Q: What does transition-state theory on r2SCAN+rVV10 (no better than guessing on published processes) give for the initial uptake of TaCl5 after the inhibitor aniline (100 Pa; a full layer wherever it stays) on clean Ru(0001) vs. amorphous SiO2 with 4.1 OH/nm² (precursor at 10 Pa) (remark: this method missed its lab check on sticking probabilities; first steps on ideal surfaces, not a film's selectivity; one patch of a glass that a learned potential made; the slab has a lower form; this approach missed its lab check on selectivity; uptake on Ru(0001) may be too high)?
A: The log10 of the ratio of the uptake rate on Ru(0001) to that on SiO2 at 250 °C is 0.0, the log10 of the ratio of the uptake rate on Ru(0001) to that on SiO2 at 400 °C is 0.2 and the log10 of the ratio of the uptake rate on Ru(0001) to that on SiO2 at 550 °C is -0.3.

Q: What does ωB97M-V//ωB97X-D3(BJ) give for the gas-phase dissociative ionization e⁻ + GaF2 → GaF + F⁺ + 2 e⁻ (remark: not checked against measurements)?
A: The thermochemical reaction threshold ΔE(0 K) is 20.25 eV.

Task: estimate the ωB97M-V//ωB97X-D3(BJ) result for the gas-phase protolysis Co(acac)2 + HCOOH → Co(HCOO)(acac) + Hacac (Hacac: acetylacetone (enol), acac: acetylacetonate) (remark: this method missed its lab check on activation energies; the saddle lies below the separated products).
Answer: enthalpy of activation at 298 K relative to the separated reactants on the quartet path -11.2 kJ mol⁻¹

Q: What does ωB97M-V//r2SCAN+rVV10 give for GaMe3 adsorbed on Si0.5Ge0.5(100)-(2×1), with one H on each dimer atom (coverage 0.82 per nm², intact) (remark: not checked against measurements; one random arrangement of the alloy; at best metastable, as a reacted form is lower in r2SCAN+rVV10)?
A: The adsorption energy (negative if bound) is -0.54 eV.

Task: estimate the RPBE//rev-vdW-DF2 result for H loss from adsorbed Mo(NH2)Br4 to give Mo(NH)Br4* and H* on β-Mo2N(001) with Mo/N termination (remark: this method puts whole depositions too far uphill).
Answer: ΔE_rxn (species adsorbed separately) 0.09 eV

Task: estimate the optB88-vdW//rev-vdW-DF2 result for CCHCHCHC* → CCHCHCC* + H* on Al/Ir-terminated IrAl(110) (remark: the same calculation in rev-vdW-DF2 missed its lab check).
Answer: E_TS − E_IS, with the adsorbed reactant as initial state 1.97 eV

Task: estimate the r2SCAN+rVV10 result for HfI4 adsorbed on a full inhibitor layer of acetic acid (bound by AcOH + NH2* → C2H3O2* + NH3; 4.3 per nm²) on amorphous Si3N4 with 4.3 NH2 and 4.3 NH per nm² (1.16 nm² cell) (remark: one patch of a glass that a learned potential made; the slab has a lower form).
Answer: nearest-neighbour distance from the molecule's Hf to inhibitor O 2.14 Å, Δz of the precursor's Hf from the undisturbed layer's top heavy atom, positive above it 0.9 Å and net Bader charge of the adsorbed molecule 0.00 e

Q: What does rev-vdW-DF2 give for In-for-Se substitution in a freestanding 2H-phase MoSe2 monolayer?
A: The thermodynamically stable charge state with the Fermi level at mid-gap is 0.00 e.

Task: estimate the rev-vdW-DF2 result for Ta(N(CH3)2)2(NH) adsorbed on N-terminated ε-TaN(10-11).
Answer: minimum bond length from adsorbed-species tantalum to surface nitrogen 2.14 Å, shortest bond from adsorbate Ta to surface Ta 2.77 Å, minimum bond length from adsorbed-species nitrogen to surface tantalum 2.17 Å, longest Ta-N bond length in the adsorbate 2.18 Å and longest C-N bond length in the adsorbate 1.48 Å

Q: What does r2SCAN+rVV10 give for In/Nb co-doped orthorhombic Pbcn HfO2 with 12.5% In and 12.5% Nb on the cation sites (stress-free, one quasi-random Hf24In4Nb4O64 cell)?
A: The average effective coordination number of In is 5.8, the mean bond length of indium atoms is 2.148 Å, the average effective coordination number of Hf is 5.8, the mean bond length of hafnium atoms is 2.078 Å, the average effective coordination number of Nb is 5.5 and the mean bond length of niobium atoms is 1.977 Å.

Task: estimate the r2SCAN meta-GGA result for a Hf atom (bonded to 7 O at 2.06 to 2.31 Å; 5.1 Å from the defect's centre; 5.2 Å into the monoclinic HfO2(010) from the electrode's outer plane) at a Ti vacancy (in the electrode's outer plane) in a stack of m-phase HfO2(010) film between TiN(001) contacts (remark: one small model of the interface; the stack has a lower, rebuilt form).
Answer: ground-state QTAIM charge of Hf 2.71 e

Q: What does harmonic transition-state theory on rev-vdW-DF2 give for the reaction Ru(dmbd)(CO)* → Ru(dmbd)* + CO* on Ru/Si-terminated CsCl-type RuSi(110) (dmbd: 2,3-dimethylbutadiene) (remark: this method missed its lab check on barriers)?
A: The log10(k_f/s⁻¹) at 200 °C is 6.4, the log10(k_f/s⁻¹) at 300 °C is 7.5, the log10(k_f/s⁻¹) at 400 °C is 8.2 and the common logarithm of the rate constant of the back reaction in s⁻¹ per site, at 300 °C and unit coverages is 8.1.

Q: What does r2SCAN+rVV10 give for hexafluorobutadiene adsorbed on Ge(100)-(2×1), with one H on each dimer atom (coverage 0.78 per nm², intact) (remark: at best metastable, as a reacted form is lower in r2SCAN+rVV10)?
A: The surface deformation energy is 0.01 eV, the adsorbate distortion energy is 0.00 eV, the interaction energy (E_int) of the distorted fragments, adsorbate and surface is -0.36 eV and the nonlocal vdW term of the adsorption energy is -0.28 eV.

Q: What does r2SCAN meta-GGA give for a free-standing 3.13 nm thick (100) film of RuAl (space group Pm-3m) (21 atomic layers, both faces Al-terminated) (remark: this method missed its lab check on elements' work functions)?
A: The work function is 3.17 eV.

Q: What does rev-vdW-DF2 give for an ordered monolayer of the alcohol C4H10O (R-OH → RO* + H*, R = butyl, H* on a surface anion) on bare (111)-oriented Cu2O surface (3.23 molecules per nm², 1 per cell) (remark: this kind of calculation missed its lab check; such tilts were far too large; a non-stoichiometric surface may be more stable; protons moved, so the layer isn't quite the equation's product; includes a rearrangement of the surface)?
A: The chain tilt with respect to the substrate normal is 63 °.

Q: What does RPBE//r2SCAN+rVV10 give for the etch step (*O)3Si(CH3) + H2O(g) → (*O)3Si(OH) + CH4(g) (H2O replacing CH3) on amorphous SiO2 with a surface Si-CH3 density of 4.1 nm⁻² (at the Si that starts bonded to O at 1.61, O at 1.64, O at 1.66 and C at 1.84 Å, whose 1.84 Å bond breaks, 1.45 nm² cell) (remark: not checked against measurements; may include the release of crowding strain; one patch of a glass that a learned potential made; one site of one small amorphous model)?
A: The ΣE(isolated products) − ΣE(isolated reactants) is -1.19 eV, the energy change on forming the adsorbed products from the separated reactants is -1.13 eV and the desorption energy E_des of the volatile product is -0.06 eV.

Q: What does r2SCAN + harmonic transition-state theory give for a twofold-coordinated N with a dangling bond (bonded to two Si) near Si3N4/GaN interfaces on polar GaN faces (5.5 Å into the amorphous Si3N4 from interface 1, the Ga face, (0001), of GaN against Si3N4, total charge 0, reaction: N• + H2 → N-H + H) (remark: one path at one site in one model; the released atom ends up bonded, not free; only H's modes are counted; no tunnelling; not checked against measurements)?
A: The reverse H/D kinetic isotope effect at 125 °C is 1.8 and the reverse H/D kinetic isotope effect at 400 °C is 1.5.

Q: What does ωB97M-V//ωB97X-D3(BJ) give for the F⁻ + OsO2F⁺ ion-pair channel of gas-phase OsO2F2 under electron impact (remark: not checked against measurements)?
A: The thermochemical reaction threshold ΔE(0 K) is 10.34 eV.

Q: What does B2GP-PLYP-D3(BJ)//ωB97X-D3(BJ) give for dissociative ionization of gaseous P(SH)2 by electron impact to give P(SH) + SH⁺ + 2 e⁻ (remark: not checked against measurements; a ground state's spin is unsure)?
A: The thermochemical reaction threshold ΔE(0 K) is 12.99 eV.

Q: What does B2GP-PLYP-D3(BJ)//ωB97X-D3(BJ) give for the gas-phase dissociation In(C5Me5) → In + C5Me5 (remark: not checked against measurements)?
A: The bond dissociation energy (BDE) at 0 K is 3.09 eV.

Q: What does optB88-vdW//rev-vdW-DF2 give for CH3NH* dissociation to CH3N* + H* at the (110) surface of molybdenum (remark: not checked against measurements)?
A: The ΔE_rxn (species adsorbed separately) is -1.01 eV.

Q: What does HISS give for In-site Li (LiIn) in bixbyite indium oxide (space group Ia-3) (on the In site with 6 O neighbours at a mean 2.19 Å, net spin 1 μB at charge -1 and 0 μB at charge -2) (remark: one charge is never the lowest (negative U); the host also self-traps holes; such values missed their lab check)?
A: The free-to-bound emission linewidth at 0 K (hole capture in charge state -2) is 0.47 eV.

Q: What does r2SCAN+rVV10 give for NMe3 adsorbed on bare NiSi(010), in the setting Pnma, whose b is the shortest axis (coverage 0.89 per nm², intact) (remark: the thin slab distorts)?
A: The surface deformation energy is 0.12 eV, the adsorbate distortion energy is 0.07 eV, the interaction energy (E_int) of the distorted fragments, adsorbate and surface is -1.69 eV and the nonlocal vdW term of the adsorption energy is -0.43 eV.

Q: What does PBEsol on rescaled r2SCAN geometries give for decohesion at a (0001) layer of magnesium atoms substituting for ruthenium in Ru (ruthenium) (space group P6_3/mmc) (3.95 Mg per nm² or 1 per 4 primitive cells of the plane, neutral cell, cut between atomic planes 2.13 Å apart) (remark: the same calculation in r2SCAN missed its lab check)?
A: The change in relaxed ideal work of fracture per Mg atom (energy at the new surface minus that in the bulk, negative if embrittling) is -1.66 eV and the relative change in relaxed W_sep vs. the pure crystal is -17.3 %.

Task: estimate the rev-vdW-DF2 result for cyclo[C(CHCH2)CCHCHCH] on the Si termination of IrSi(011) (axis setting b < a < c).
Answer: Bader charge on the adsorbate (net) -1.41 e, ΔΦ (after minus before adsorption) at one adsorbate per 1.57 nm² -0.40 eV and upper end of the adsorbate's harmonic vibrational spectrum 3119 1/cm

Task: estimate the r2SCAN+rVV10 result for HfCl4 adsorbed on a full inhibitor layer of trimethoxy(propyl)silane (bound by Si(nPr)(OMe)3 + H* → SiC5H13O2* + CH4O; 2.5 per nm²), less one molecule per cell, on amorphous HfO2 with 6.7 OH per nm² (1.19 nm² cell) (remark: not checked against measurements; includes a rearrangement of the surface; one patch of a glass that a learned potential made).
Answer: energy of molecular adsorption, with negative values meaning bound -1.71 eV

Task: estimate the HSE06 hybrid DFT result for Al-site As (AsAl) in AlN (aluminum nitride) (remark: a charge may not be stable; a further charge may be stable).
Answer: q_min (lowest stable charge state) -4 e

Task: estimate the r2SCAN with HSE06 band edges result for O-site Si (SiO) in tetragonal lead titanate (space group P4mm) (on the 1b site with 1 Ti neighbours at a mean 1.76 Å, with the pure elements as reservoirs) (remark: an unsure finite-size correction; not checked against measurements).
Answer: defect formation energy E^f for a mid-gap Fermi level 2.62 eV and equilibrium charge state for a mid-gap Fermi level 6 e

Q: What does r2SCAN+rVV10 give for WF6/CoSi2(111), clean surface, Si-Co-Si trilayer termination (coverage 0.91 per nm², intact) (remark: at best metastable, as a reacted form is lower in r2SCAN+rVV10)?
A: The closest nonbonded contact between adsorbate W and surface Si is 4.07 Å and the largest adsorption-induced change in W-F bond length is 0.009 Å.

Q: What does HISS give for a threefold-coordinated Si atom (two Si neighbors, one Ge neighbor, one dangling bond) near the interface of nitrided SiO2 on Si0.75Ge0.25(110) strained to the in-plane lattice constant of Si (1.0 Å into the Si0.75Ge0.25 from interface 2) (remark: one site in one model; the same calculation in HSE06 failed its lab check on Si and SiC)?
A: The (0/-1) charge transition level above the VBM of Si0.75Ge0.25 is 0.97 eV.

Task: estimate the transition-state theory on optB88-vdW//r2SCAN+rVV10 (no better than guessing on published processes) result for the initial uptake of (2,4-dimethylpentadienyl)(ethylcyclopentadienyl)ruthenium after the inhibitor trimethoxy(propyl)silane (100 Pa; a full layer wherever it stays) on bare TiN(100) against amorphous SiO2 terminated by 4.1 OH per nm² (precursor at 10 Pa) (remark: r2SCAN+rVV10 missed its lab check on sticking probabilities; first steps on ideal surfaces, not a film's selectivity; one patch of a glass that a learned potential made; the limits are for a further step that takes 1 s or no time; the slab has a lower form; this approach missed its lab check on selectivity; uptake on SiO2 is rough; uptake on TiN(100) may be too high).
Answer: lower end of the estimated range of log10 of the TiN(100) versus SiO2 uptake-rate ratio at 150 °C -34.4, lower end of the estimated range of log10 of the TiN(100) versus SiO2 uptake-rate ratio at 250 °C 28.9, lower end of the estimated range of log10 of the TiN(100) versus SiO2 uptake-rate ratio at 350 °C 22.4, log10(r_TiN(100)/r_SiO2) upper bound (150 °C) -30.1, log10(r_TiN(100)/r_SiO2) upper bound (250 °C) 30.7 and log10(r_TiN(100)/r_SiO2) upper bound (350 °C) 25.8

Task: estimate the r2SCAN meta-GGA result for an intact O2 molecule in the interstitial space of amorphous In–Ga–Zn oxide (In/Ga/Zn = 2/1/1) (at a site beside a void where it rests at charge 0 as a triplet O2 molecule, with O bonded to no metal, and O bonded to Zn at 2.38 Å, In at 2.63 Å) (remark: a learned potential made the glass; not checked against measurements, and a related check on crystals missed; one site in one model).
Answer: (0/−2) CTL below the CBM 0.54 eV, (0/−1) CTL below the CBM 0.41 eV and (−1/−2) CTL below the CBM 0.66 eV